Simulation summary

Calculations on the reaction O-H* + RuO4 → O-RuO3(OH)* at a full inhibitor layer of trimethoxy(phenyl)silane (bound by SiPh(OMe)3 + H* → SiC8H11O2* + CH4O; 2.1 per nm²), less one molecule per cell, on non-crystalline SiO2 with 4.1 surface OH groups per square nanometer (in-plane cell area 1.45 nm²) with rev-vdW-DF2//r2SCAN+rVV10 (remark: not checked against measurements; a lower path may exist; one patch of a glass that a learned potential made; the reference layer relaxed to a lower form; the slab has a lower form) yield a transition-state energy (relative to the separated reactants) of 0.96 eV, an activation barrier (from the adsorbed state) of 1.43 eV and a shift of the transition-state energy by the inhibitor (inhibited less uninhibited surface, each at its best site) of 0.25 eV.

With r2SCAN with a full core hole, we obtain for an O atom (neighbours Ga at 1.83 Å (which has 4 O), Zn at 1.92 Å (4 O), Zn at 1.92 Å (4 O); 3.5 Å from the defect) at an O vacancy (charge 0; the missing O was bonded to 2 In and 1 Ga; nearest metals Ga at 1.6 Å, In at 1.7 Å, In at 2.2 Å, Zn at 2.7 Å and Ga at 2.7 Å) in In-Ga-Zn oxide (amorphous, 1:3:2 metal atomic ratio) (1 eV broadening applied, energy calibrant: measured ZnO peak) (remark: not checked against measurements; a learned potential made the glass) a peak cross-section of the O K-edge absorption (1st of 4 peaks) of 0.93 Mb, a peak cross-section of the O K-edge absorption (2nd of 4 peaks) of 1.00 Mb, a peak cross-section of the O K-edge absorption (3rd of 4 peaks) of 0.51 Mb and a peak cross-section of the O K-edge absorption (4th of 4 peaks) of 0.49 Mb.

With ωB97M-V/SMD//B3LYP-D4, we obtain for Si nitride Si-N scission by NH3 (Si(NHSiH3)2F-NHSiH3 cluster, aqueous phase) (3 additional explicit water molecules, 1 M etchant, associative mechanism) (remark: this method missed its lab check; ωB97M-V's Si-N barriers are far below those from measured etch rates) a Gibbs energy barrier at 25 °C (largest rise from the reactants or any minimum reached first) of 74.6 kJ/mol, a log10 of the Eyring rate per bond in s⁻¹ (25 °C, 1 mol/L of etchant) of -0.3 and a log10 of the second-order Eyring rate constant per bond in L mol⁻¹ s⁻¹ (25 °C, dilute limit) of -0.3.

Calculations on the removal of one surface atom as SiF4(g) on β-phase Si3N4(0001) surface carrying 6.0 fluorine atoms and 6.0 NH groups per nm² on which 2.0 nitrogen atoms per nm² have then been exchanged for 3 F apiece (1.50 nm² slab cell) with r2SCAN+rVV10 (remark: not checked against measurements; a rebuilt layer, which a real surface needn't reach; an upper bound) yield a removal energy (at the easiest site found, with any ligands taken from the surface) of 3.85 eV.

With r²SCAN, we obtain for a Zn atom (bonded to 4 O; to 5 O without the defect; 3.71 Å from the defect) at an O vacancy (charge 0; the missing O was bonded to 1 In, 1 Ga and 1 Zn; nearest metals Zn at 1.3 Å, Ga at 2.0 Å, In at 2.4 Å, Ga at 3.2 Å and Ga at 3.5 Å) in a-InGaZnO4 (cooling rate 270 K/ps) (remark: such values missed their lab check; a learned potential made the glass) a quadrupole coupling C_Q of ⁶⁷Zn of -19.1 MHz and a field-gradient asymmetry η of 0.58.

Calculations on a surface F atom (bonded to 2 Ge; 0.7 Å below the surface's top heavy atom; one of 6 alike) of fluorinated rutile-type GeO2(110) with 5.6 F/nm² in on-top sites and 5.6 F/nm² in bridge sites with PBEsol ΔSCF on r2SCAN+rVV10 geometries (remark: its lab check passed, but had no case like this) yield a core-level F 1s binding energy (from the vacuum level, calibrated to one measured line) of 693.69 eV.

Calculations on an O atom (of a hydroxyl; neighbours In at 2.12 Å (which has 6 O), In at 2.20 Å (5 O), Zn at 2.27 Å (5 O); H at 0.987 Å; 0.99 Å from the defect) at interstitial H (charge -1; as a hydroxyl; nearest metals Zn at 2.6 Å, In at 2.7 Å, In at 2.7 Å, In at 2.8 Å and Zn at 3.0 Å) in amorphous In-Ga-Zn oxide (In:Ga:Zn = 2:1:2) with HSE06 ΔSCF on r2SCAN geometries (remark: a learned potential made the glass; metals trap two of the electrons, and in HSE06 such forms are almost never as stable as charge +1; includes a lasting rearrangement of the glass; without the cell's charged background, about 0.2 eV higher per unit of positive charge) yield a core-level O 1s binding-energy shift (relative to its element's mean in the defect-free film) of 0.53 eV.

Calculations on the gas-phase dissociation Ga(C5Me5)Me⁻ (rearranged) → Ga(C5Me5) + CH3⁻ with ωB97M-V//ωB97X-D3(BJ) (remark: not checked against measurements) yield a dissociation energy at 0 K of 1.77 eV.

With r2SCAN+rVV10, we obtain for the ligand transfer F* + Sn(acac)2 → acac* + SnF(acac), which hands acac to a top Al atom (originally bonded to 4 F and 2 O) on amorphous form of AlOF (1.39 nm² slab cell) (remark: this method missed its lab check on barriers; a lower path may exist; crowded by its periodic images; one site of one small amorphous model; the saddle covers only part of the step; the saddle may be that of another motion; the starting site has a lower form) an activation barrier (from the adsorbed state) of 2.12 eV, a transition-state energy (relative to the separated reactants) of 0.21 eV and a reverse barrier (from an intermediate) of 0.40 eV.

Calculations on the reaction 1/2 N2(g) → N(surface) on N-covered Mo(110) at a coverage of 7.2 N atoms/nm², starting from the clean surface (0.84 nm² slab cell) with rev-vdW-DF2//r2SCAN+rVV10 (remark: r2SCAN+rVV10 missed its lab check) yield a mean reaction energy (from zero up to this coverage) of -1.77 eV and a mean reaction energy (from 4.8 per nm² up to this coverage) of -1.56 eV.

With r2SCAN+rVV10, we obtain for w-AlN:Gd with Gd at 33.3% of cation sites ((0001) film, -3% epitaxial strain, one Al32Gd16N48 SQS supercell) a mean Bader charge of Al of 2.48 e, a mean Bader charge of Gd of 1.84 e and a mean Bader charge of N of -2.27 e.

Calculations on the gas-phase reaction Si(NEt2)(OMe)3 → Si(OMe)3 + NEt2 with CCSD(T)//PBE0-D3(BJ) (remark: not checked against measurements) yield a bond dissociation enthalpy at 298 K of 430.2 kJ/mol.

Calculations on an In atom (with a share of the trapped electrons; neighbours O at 2.07, 2.17, 2.21 and 2.23 Å; nearest metal Zn at 3.04 Å; 1.83 Å from the defect) at an O vacancy holding one H (charge -1; as H on metal; the missing O was bonded to 1 Ga and 2 Zn; nearest metals In at 1.6 Å, In at 1.8 Å, Zn at 1.9 Å, Zn at 3.5 Å and In at 3.6 Å) in amorphous In-Ga-Zn oxide (In:Ga:Zn = 5:1:3) with LAK on r2SCAN geometries (remark: such values missed their lab check, which had only other elements; a learned potential made the glass; it may ionize in a larger cell; metals trap two of the electrons, and in HSE06 such forms are almost never as stable as charge +1) yield a quadrupole coupling C_Q of ¹¹⁵In of -287 MHz and a field-gradient asymmetry η of 0.47.

With LAK on r2SCAN geometries, we obtain for an O atom (bonded to 2 In and 1 Ga; 2.60 Å from the defect) at an O vacancy holding one H (charge -1; as H on metal; the missing O was bonded to 3 In and 1 Zn; nearest metals In at 1.7 Å, In at 2.1 Å, In at 2.5 Å, In at 2.7 Å and Zn at 3.7 Å) in In-Ga-Zn oxide (amorphous, 3:1:2 metal atomic ratio) (remark: such values missed their lab check; a learned potential made the glass; it may ionize in a larger cell; metals trap two of the electrons, and in HSE06 such forms are almost never as stable as charge +1) a quadrupole coupling C_Q of ¹⁷O of 4.79 MHz.

With GGA-PBEsol, we obtain for a (001) superlattice of perovskite SrTiO3 and CaHfO3 (1 and 1 cation planes in turn, stress-free, space group Pc, pseudocubic axes a ≤ b, single domain at 0 K and fixed strain) (remark: the same calculation in r2SCAN+rVV10 missed its lab check; the cell is polar, so this may be a frozen ferroelectric's response; omits the quantum motion that keeps real SrTiO3 non-polar) a permittivity between fields of ±1 MV/cm (normal to the layers) of 65.2, a polarization induced by 1 MV/cm (normal to the layers, in the stiffer sense) of 5.41 μC/cm², an energy density stored at 1 MV/cm (normal to the layers, in the stiffer sense) of 2.65 J/cm³, a polarization induced by 1 MV/cm (normal to the layers, in the softer sense) of 5.96 μC/cm² and an energy density stored at 1 MV/cm (normal to the layers, in the softer sense) of 3.04 J/cm³.

Calculations on a freestanding 0.39 nm (100) film of cubic Ir [Fm-3m, No. 225] (thickness of 2 atomic planes) with r²SCAN (remark: this method missed its lab check on elements' work functions; the relaxation wasn't fully converged; magnetic here, unlike the bulk, perhaps spuriously) yield a work function of 5.70 eV.

With r2SCAN+rVV10, we obtain for a surface Ti atom (bonded to 5 N, and to C of the adsorbate; 0.1 Å above the adsorbate-free surface's top heavy atom) beside intact adsorbed Mo(CO)6 on clean (100) surface of TiN (areal coverage of 0.86 per square nanometer) a shortest bond length Ti-N of 2.15 Å, a longest bond length Ti-N of 2.21 Å and a bond length Ti-C (to the adsorbate) of 2.12 Å.

Calculations on an O atom (bonded to 1 In and 2 Ga; 3.08 Å from the defect) at an O vacancy (charge 0; the missing O was bonded to 4 Ga; nearest metals Ga at 1.3 Å, Ga at 1.6 Å, Ga at 2.3 Å, Ga at 2.3 Å and Ga at 3.4 Å) in amorphous indium-gallium oxide (1:5 In:Ga) with r²SCAN (remark: not checked against measurements; a learned potential made the glass; with the core hole its sign may differ) yield an initial-state O 1s binding-energy shift (relative to its element's mean in the defect-free film) of -0.18 eV and an initial-state O 1s binding-energy shift (relative to the same atom without the defect) of 0.10 eV.

Calculations on a surface Al atom (bonded to 5 O; 1.8 Å below the surface's top heavy atom; one of 5 alike) of hydroxyl-covered α-Al2O3(1-102) bearing 4.1 bridging and 4.1 terminal OH per nm² with PBEsol ΔSCF on r2SCAN+rVV10 geometries (remark: its calibration, in a metal, may not carry over) yield a core-level Al 2p3/2 binding energy (from the vacuum level, calibrated to one measured line) of 79.16 eV.

With r2SCAN+rVV10, we obtain for 1L H-WSTe (Te-W-S, Te side down) on 1L MoSe2 in the AbA BaB configuration (stacking sequence read from the bottom up, capital letters denote anions, lattice-matched by strain) (remark: not checked against measurements) a valence band maximum relative to the vacuum above (at Γ) of -5.944 eV, a share of the valence band maximum on layer 1 from the bottom of 2 %, a share of the valence band maximum on layer 2 from the bottom of 98 %, a conduction band minimum relative to the vacuum above (at K) of -5.433 eV, a share of the conduction band minimum on layer 1 from the bottom of 100 % and a share of the conduction band minimum on layer 2 from the bottom of 0.00 %.

With r2SCAN ΔSCF on r2SCAN+rVV10 geometries, we obtain for a surface Co atom (bonded to 7 Si, and to Cl of the adsorbate; 0.5 Å below the adsorbate-free surface's top heavy atom) beside reacted GeCl4 (split into Cl3Ge (on Co and Si) and Cl (on Co and Si)) on CoSi2(111) (bare, Si-Co-Si termination) (areal coverage of 0.91 per square nanometer) (remark: its lab check passed, but had no case like this; other products may be lower) a core-level Co 2p3/2 binding-energy shift (relative to the substrate's own line) of -0.23 eV, an initial-state part of the Co 2p3/2 shift (relative to the substrate's own line) of -0.04 eV and a final-state (screening) part of the Co 2p3/2 shift (relative to the substrate's own line) of -0.19 eV.

Calculations on a-InGaZnO (In:Ga:Zn = 4:2:3) with one O atom replaced by F (O site coordinated by one Ga (1.82 Å), two Zn (1.97, 2.02 Å) and one In (2.26 Å) in the pristine host, Fermi level at CBM, relative to ½F2 and ½O2) with HISS (remark: a learned potential made the glass; not checked against measurements; one site in one model) yield a formation energy (charge +1) of -0.57 eV and a formation energy (charge -1) of 0.80 eV.

Calculations on the reaction HF* → F* + H* on Si-terminated PtSi(011) (axes b < a < c) with rev-vdW-DF2 (remark: not checked against measurements) yield a reaction energy (each species adsorbed separately) of -2.21 eV.

Calculations on HF/m-HfO2(-111), hydroxylated (terminal OH: 2.3 nm⁻², bridging OH: 2.3 nm⁻², H2O: 2.3 nm⁻²) (adsorbed as the whole molecule, 0.76 per square nanometre) with r2SCAN+rVV10 (remark: at best metastable, as a reacted form is lower in r2SCAN+rVV10) yield a deformation energy of the surface of 0.18 eV, a deformation energy of the adsorbate of 0.15 eV, an interaction energy of the deformed adsorbate and surface of -1.14 eV, a nonlocal dispersion term of the adsorption energy of -0.08 eV, a zero-point energy change on adsorption of 0.07 eV and a highest harmonic wavenumber of the adsorbate of 2595 cm-1.

Calculations on the gas-phase dissociative ionization e⁻ + MoMeF4 → MoF4⁺ + CH3 + 2 e⁻ with CCSD(T)//ωB97X-D3(BJ) (remark: not checked against measurements) yield a thermochemical threshold energy at 0 K of 11.42 eV.

With HSE, we obtain for vacant O site near the boundary between non-crystalline ZrO2 and non-crystalline Al2O3 (distance to interface 2 = 3.1 Å, in a-Al2O3, Al coordination number 3) (remark: one site in one model; the defect moves or rebonds away from this site; not converged with the cell's size; a lower structure may be missing; this method missed its lab check) a transition level above valence band of amorphous ZrO2 (+2/0) of 4.24 eV, a transition level below conduction band of amorphous ZrO2 (+2/0) of 0.82 eV, a transition level above valence band of amorphous Al2O3 (+2/0) of 3.95 eV and a transition level below conduction band of amorphous Al2O3 (+2/0) of 1.49 eV.

With HSE06 on r2SCAN geometries, we obtain for an O atom (bonded to 3 In and 1 Zn at 2.04 to 2.17 Å) in amorphous In-Zn oxide (In:Zn = 5:1) (defect-free, quenched sample 1) (remark: such values missed their lab check; a learned potential made the glass) a quadrupole coupling C_Q of ¹⁷O of 1.98 MHz.

Calculations on the gas-phase reaction W(tBu)Cl5 → WCl5 + tBu with a collision-limit estimate on ωB97M(2)//PBE0-D3(BJ) (remark: not checked against measurements; spin-orbit coupling is treated only roughly) yield a log10 of an upper bound on the high-pressure rate constant in s⁻¹ (200 °C) of 12.1.

Calculations on CH3NH2 adsorbed on Si-terminated TiSi(210) (axes b < c < a) with detailed balance with unit sticking on optB88-vdW//rev-vdW-DF2 (remark: the same calculation in rev-vdW-DF2 missed its lab check on binding energies) yield a log10 of the desorption rate constant in s⁻¹ (200 °C) of 2.4, a log10 of the desorption rate constant in s⁻¹ (300 °C) of 4.8 and a log10 of the desorption rate constant in s⁻¹ (400 °C) of 6.5.

Calculations on an O atom (bonded to 2 In and 1 Ga; to 3 In and 1 Ga without the defect; 2.02 Å from the defect) at interstitial H (charge -1; as a hydroxyl; nearest metals In at 2.5 Å, In at 2.7 Å, In at 2.7 Å, In at 2.7 Å and In at 2.8 Å) in amorphous In-Ga oxide (In:Ga = 3:1) with r²SCAN (remark: not checked against measurements; a learned potential made the glass; it may ionize in a larger cell; metals trap two of the electrons, and in HSE06 such forms are almost never as stable as charge +1; without the cell's charged background, about 0.2 eV higher per unit of positive charge; with the core hole its sign may differ) yield an initial-state O 1s binding-energy shift (relative to its element's mean in the defect-free film) of 0.02 eV and an initial-state O 1s binding-energy shift (relative to the same atom without the defect) of -0.21 eV.

Calculations on TiO2:Al (rutile, 2 Al_Ti + 1 V_O in 16 f.u.) (lowest-energy arrangement considered, +2% biaxial epitaxial strain, (001) film, space group Cm, No. 8, ideal rutile axes ordered a ≤ b) with GGA-PBEsol (remark: the same calculation in r2SCAN+rVV10 missed its lab check; the rutile cell can't hold a distortion that may lower it; the cell is polar, so this may be a frozen ferroelectric's response; r2SCAN+rVV10 missed a lab check of how strain shifts anatase's soft mode; undoped rutile TiO2 comes out much too soft) yield a soft-mode frequency along a of 39 cm-1, a soft-mode frequency along b of 39 cm-1, a soft-mode frequency along c of 39 cm-1, a soft-mode share of the ionic permittivity along a of 0.75, a soft-mode share of the ionic permittivity along b of 0.75 and a soft-mode share of the ionic permittivity along c of 0.64.

With RPBE on rescaled r2SCAN geometries, we obtain for a freestanding 0.47 nm (111) film of cubic Ag [Fm-3m, No. 225] (thickness of 2 atomic planes) a density of states at the Fermi level of 0.304 states/(eV atom).